Calculated properties

At the r2SCAN meta-GGA level, MgZr$_2$O$_5$ (space group Cmcm) shows a particle elongation (Gibbs–Wulff construction) of 1.13, an equilibrium crystal shape (ECS) flatness of 1.15, a dominant facet family's share of the equilibrium crystal shape (ECS) area of 47 %, a ⟨γ⟩_Wulff of 1.04 J m-2, an energy of formation for a particle 5 nanometres in size of -3.375 eV atom⁻¹ and a Wulff shape sphericity Ψ of 0.87.

According to r2SCAN+rVV10, NiAs-type scandium monotelluride (space group P6$_3$/mmc) has an area fraction of {0001} facets in the Wulff shape of 0.8 %.

At the HSE06 hybrid DFT level, SrZnO2 (space group Pnma) shows an n-type Fermi surface complexity factor N$_v$*K* from HSE06 of 1, a HSE06 electron effective mass along the lightest direction of 0.32 mₑ, a HSE06 electron effective mass along the heaviest direction of 0.39 mₑ, a minimum vertical separation between the two lowest conduction bands near the CBM (HSE06) of 1.38 eV, an assured electron complexity factor (HSE06) of 1 and an assured HSE06 electron DOS effective mass of 0.35 mₑ.

At the r2SCAN meta-GGA level, calcium ferrite-type NaRh$_2$O$_4$ (remark: the magnetic order is undecided) shows a maximum local moment m$_{max}$ of 0.27 Bohr magnetons, a net magnetization of 0.16 T, an unsigned degree of spin polarisation at E$_F$ of 44 % and an E(lowest non-FM order) − E(FM) of 2 meV per magnetic atom.

At the r2SCAN meta-GGA level, calcium tungsten oxide (space group P2/c) shows a shear modulus of elasticity of 36 GPa and a tensile modulus of 94 GPa. Experiment gives CaWO4 (I41/a) a Young's modulus of 96 GPa. Experiment gives CaWO4 (scheelite, I41/a) a shear modulus of 37.4 GPa (single crystal, 298 K, isotropic average).

According to PBE0, Ba$_{17}$Ca$_9$PdO$_{27}$ (space group Cm) has a V/N of 18.2 Å³/atom.

At the r2SCAN meta-GGA level, ScTa63N64 (space group Fm-3m) shows a volumetric mass density of 14.96 g/cm3, a decomposition energy ΔE$_d$ (compound minus competing phases) of 367 meV atom⁻¹, an E$_{coh}$ of 7.35 eV atom⁻¹ and a total density of states (TDOS) at E$_F$ of 0.34 per eV per atom.

According to MS2, MgCu5 (space group R32) has a V/N of 12.3 Å³/atom.

At the r2SCAN+rVV10 level, NaLi2Sb (space group Fm-3m) shows a shallow-donor binding energy in the hydrogenic effective-mass approximation of 20.6 meV, an a$_B$* of a hydrogen-like donor of 23.4 Å and a static relative permittivity ε$_r$ screening a point charge of 14.7.

At the r2SCAN+rVV10 level, the (100) surface of diaspore (aluminium oxyhydroxide) shows an E$_{vac}$ − E$_{VBM}$ of 7.02 eV.

At the r2SCAN+rVV10 level, TlEr$_3$Te$_2$ (space group C2/m) (elements: metals) shows an energy cost of the most favourable interchange of two atoms of different species of 0.28 eV.

According to r2SCAN meta-GGA, MgNi$_6$Si$_4$ (space group P$\bar{6}$m2) has a V/N of 12.0 Å³/atom.

At the r2SCAN+D4 level, PrTeSe$_2$ (space group Cmcm) shows an enthalpy of formation of -1.39 eV atom⁻¹.

At the r2SCAN meta-GGA level, the (11-22) surface of SrMgO2 (space group P3121) shows an E$_{surf}$ of 1.26 J m-2.

According to r2SCAN meta-GGA, Lu5S2 (space group C2/c) has a shear modulus of elasticity of 27 GPa and a tensile modulus of 72 GPa.

At the r2SCANh level, Y7GaTa24N48 (space group Cm) shows a magnetic moment per atom of 0.00 μB/atom.

According to r2SCAN meta-GGA, Bi$_7$V$_8$WO$_{32}$ (space group P1) has a volumetric mass density of 6.64 g/cm3, a decomposition energy ΔE$_d$ (compound minus competing phases) of 62 meV atom⁻¹ and an E$_{coh}$ of 5.27 eV atom⁻¹.

According to r2SCAN+U, Fe$_{17}$O$_{18}$ (space group P$\bar{1}$) has a shear modulus of elasticity of 64 GPa and a tensile modulus of 171 GPa.

At the r2SCAN+rVV10 level, HgCd$_4$Te$_5$ (space group R3m) shows a shear modulus of elasticity of 14 GPa and a tensile modulus of 37 GPa.

According to r2SCAN meta-GGA, the (21$\bar{3}$1) surface of Y$_2$NiIr$_3$ (space group R$\bar{3}$m) (NM calculation) has an electron work function of 3.55 eV.

At the B3LYP level, Cu$_8$HfSi$_3$S$_{12}$ (space group P1) shows a calculated energy gap of 2.69 eV.

At the r2SCAN+rVV10 level, CsClF2 (space group R-3m) shows a V/N of 21.1 Å³/atom.

According to r2SCAN meta-GGA, Y$_3$Ni$_3$Si (space group Cmcm) has a calculated energy gap of 0.00 eV.

At the r2SCAN meta-GGA level, Ca$_2$Zn$_7$ (space group R$\bar{3}$m) shows an enthalpy of formation of -0.28 eV atom⁻¹.

According to r2SCAN+rVV10, PdHfF6 (space group R-3) has a volumetric mass density of 5.86 g/cm3, a decomposition energy ΔE$_d$ (compound minus competing phases) of 60 meV atom⁻¹ and an E$_{coh}$ of 5.11 eV atom⁻¹.

At the RPBE level, the (210) surface of AgIn (space group Pnma) shows an electron work function of 3.90 eV.

At the HSE06 hybrid DFT level, Cu$_2$ZnSiTe$_2$S$_2$ (space group C2) (carriers: holes) shows a HSE06 hole effective mass along the lightest direction of 0.21 mₑ, a largest eigenvalue of the HSE06 hole effective mass tensor of 1.71 mₑ, an assured hole DOS mass m$_{dh}$ calculated with the HSE06 hybrid functional of 0.53 mₑ, a HSE06 hole complexity factor of 1.5, an assured N$_v$*K* for holes (HSE06) of 1.3 and a min[E$_{VB1}$(k) − E$_{VB2}$(k)] for the top two valence bands near the VBM (HSE06) of 0.24 eV.

According to r2SCAN meta-GGA, Ti$_3$ZnO (space group Pm$\bar{3}$m) has a ⟨γ⟩_Wulff of 1.696 J m-2, an equilibrium crystal shape (ECS) flatness of 1, a particle elongation (Gibbs–Wulff construction) of 1 and an energy of formation for a particle 5 nanometres in size of -1.050 eV atom⁻¹.

At the r2SCAN+rVV10 level, the (110) surface of defect chalcopyrite zinc gallium telluride (remark: may be polar) shows an E$_{surf}$ of 0.56 J m-2.

According to r2SCAN meta-GGA, Hf16Ti16C32O (space group R3m) (no spin) has an enthalpy of formation of -0.94 eV atom⁻¹.

According to RPBE, Ba$_2$Ga$_2$O$_5$ (space group Pbca) (compare: mixture) has a V$_0$ (RPBE) of 17.18 Å³/atom and an E$_{form}$ (GGA-RPBE) of -2.146 eV atom⁻¹.

According to r2SCAN+rVV10, Ba$_2$Sc$_2$O$_5$ (space group Pbam) has a volumetric mass density of 5.30 g/cm3, a decomposition energy ΔE$_d$ (compound minus competing phases) of 21 meV atom⁻¹ and an E$_{coh}$ of 6.50 eV atom⁻¹.